DFT results

Task: estimate the PBEsol result for NiSe (P63/mmc) (fixed NiS cell).
Answer: mean distance to the nearest neighbour 2.340 Å and mean distance from the Se site to its 6 nearest neighbours 2.340 Å